Q: What does HSE06 hybrid DFT give for K₈SrCaW₄ReO₂₀(AsO₄) (space group R3, No. 146)?
A: The average volume per atom is 17.2 Å³ per atom.

Task: estimate the r2SCAN+rVV10 result for SnMoO₄ (space group P2₁3, No. 198).
Answer: total magnetic moment per atom 0.00 Bohr magnetons per atom

Task: estimate the HSE06 hybrid DFT result for Ni₃CoO₄ (space group R-3m, No. 166).
Answer: Young's modulus calculated with HSE06 255 GPa and G_HSE06 98 GPa

Task: estimate the r2SCAN+U result for MgFe₂Al₂HfV₂O₁₂ (space group P1, No. 1).
Answer: density 5.46 g/cm3 and energy relative to competing phases 65 meV per atom

Q: What does r2SCAN meta-GGA give for LiCoGe (space group P4/nmm)?
A: The shear modulus G is 33 GPa and the Young modulus is 83 GPa.

Task: estimate the r2SCAN+rVV10 result for GeRuTeO₇ (space group C2, No. 5).
Answer: total magnetic moment per atom 0.00 Bohr magnetons per atom

Q: What does r2SCAN+rVV10 give for Sr₃MgAs₆O₁₈I₂ (space group R3, No. 146)?
A: The calculated band gap is 2.85 eV.

Q: What does r2SCAN+U give for FePO₄ (space group P-1, No. 2)?
A: The density is 3.34 g/cm3 and the energy relative to competing phases is 284 meV per atom.
Experimentally, FePO4 (phase not stated) has a density of 3.04 g/cm³.

Task: estimate the r2SCAN+U result for Cs₂MnF₅ (space group P4/mmm, No. 123).
Answer: K_0 23 GPa

Task: estimate the r2SCAN meta-GGA result for the Li₃Pt₆Al (021) surface (space group Cmmm, No. 65).
Answer: E_vac − E_F 3.60 eV

Q: What does an optimally tuned hybrid give for alpha-cristobalite SiO₂ (space group P4₁2₁2, No. 92)?
A: The calculated band gap is 10.12 eV.
Experiment gives SiO2 (amorphous, fused silica) a band gap of 9.0 eV (298 K).

Task: estimate the r2SCAN meta-GGA result for Rb₂CdOF₂ (space group Immm, No. 71).
Answer: formation energy -2.15 eV atom⁻¹

Task: estimate the r2SCAN meta-GGA result for the Sr₃ThFe₄Sn₁₂ (110) surface (space group Pm-3n, No. 223).
Answer: E_vac − E_F 3.28 eV

Task: estimate the r2SCAN+U result for Cu₂FeRh₃O₇ (space group R3m, No. 160).
Answer: Young modulus 144 GPa

Task: estimate the r2SCAN meta-GGA result for Ga2HfO5 (space group P-1).
Answer: total magnetic moment per atom 0.00 Bohr magnetons per atom

Q: What does r2SCAN+rVV10 give for Mn₂InCrS₆ (space group C2/m, No. 12)?
A: The density is 4.03 g/cm3, the cohesion energy is 4.05 eV atom⁻¹ and the D(E_F) is 0.253 per eV per atom.

Q: What does r2SCAN meta-GGA give for LaF₃ (space group Pnma, No. 62)?
A: The ε_∞ (r2SCAN) is 2.68.

Q: What does r2SCAN meta-GGA give for InOsO4 (space group Pnc2)?
A: The shear modulus G is 81 GPa and the Young modulus is 214 GPa.

Task: estimate the r2SCAN+rVV10 result for Mn₃AlAs₃ (space group P6₃mc, No. 186).
Answer: site magnetic moment (max.) 4.29 Bohr magnetons, magnetisation μ_0M 0.00 T, magnitude of the spin polarisation P at the Fermi energy 0.00 % and ferromagnetic stabilization energy relative to the lowest competing magnetic order -272 meV per magnetic atom

Q: What does r2SCAN meta-GGA give for LaYH4 (space group P4/mmm)?
A: The density is 4.80 g/cm3, the energy relative to competing phases is 12 meV per atom, the cohesion energy is 3.65 eV atom⁻¹ and the D(E_F) is 0.26 per eV per atom.

Task: estimate the r2SCAN meta-GGA result for GeTcO₄ (space group P2₁/c, No. 14).
Answer: density 6.42 g/cm3, energy relative to competing phases 12 meV per atom and cohesion energy 5.31 eV atom⁻¹

Q: What does diffusion Monte Carlo on cohesion (with LDA's fixed nodes, against r2SCAN+rVV10) give for C₃S₂ (space group Cmce, No. 64)?
A: The DMC correction to E_coh is -0.15 eV atom⁻¹.

Q: What does r2SCAN+U+rVV10 fit to orders, Monte Carlo give for α-Fe₂O₃ (transition: Néel)?
A: The Néel temperature from energy mapping is 798 K.
Experiment gives it a Néel temperature of 956 K (α, Mössbauer spectroscopy).

Q: What does r2SCAN meta-GGA give for ZnGa₂SnN₄ (space group Pna2₁, No. 33)?
A: The density is 6.38 g/cm3, the energy relative to competing phases is 9 meV per atom and the cohesion energy is 4.06 eV atom⁻¹.

Q: What does r2SCAN meta-GGA give for MoRu₃ (space group P-6m2, No. 187)?
A: The shear modulus G is 151 GPa and the Young modulus is 391 GPa.

Task: estimate the r2SCAN meta-GGA result for CuGaO₃ (space group R-3, No. 148).
Answer: site magnetic moment (max.) 1.01 Bohr magnetons, magnetisation μ_0M 0.00 T and ferromagnetic stabilization energy relative to the lowest competing magnetic order -9 meV per magnetic atom

Task: estimate the r2SCAN meta-GGA result for TiMnRuGe (space group I-4m2).
Answer: site magnetic moment (max.) 3.33 Bohr magnetons, magnetisation μ_0M 0.00 T, magnitude of the spin polarisation P at the Fermi energy 0.00 % and ferromagnetic stabilization energy relative to the lowest competing magnetic order -83 meV per magnetic atom

Task: estimate the r2SCAN meta-GGA result for CsKCoH₃ (space group P-3, No. 147) (remark: the magnetic order is undecided).
Answer: total magnetic moment per atom 0.02 Bohr magnetons per atom

Task: estimate the r2SCAN meta-GGA result for the LuMn₂Al₄ (310) surface (space group I4/mmm, No. 139).
Answer: surface energy 1.57 J/m^2

Q: What does r2SCAN meta-GGA give for the Bi₆RuO₁₂ (01-1) surface (space group P-1, No. 2)?
A: The surface energy is 0.31 J/m^2.

Task: estimate the r2SCAN meta-GGA result for Ni₃Fe₅AlCr₃O₁₅N (space group Cm, No. 8).
Answer: density 5.27 g/cm3, energy relative to competing phases 17 meV per atom and cohesion energy 5.36 eV atom⁻¹

Task: estimate the r2SCAN meta-GGA result for Mn₃TiTe₄ (space group P-43m, No. 215).
Answer: average volume per atom 32.2 Å³ per atom